Computed values

- tetragonal HfFeRu4Ge2 in I4_1/amd, no. 141: GGA-PBE max. atomic moment 3.04 μB, Js 0.41 T, absolute spin polarisation at the Fermi level 76 %, lowest energy among non-FM spin configurations, referenced to FM 48 meV per magnetic atom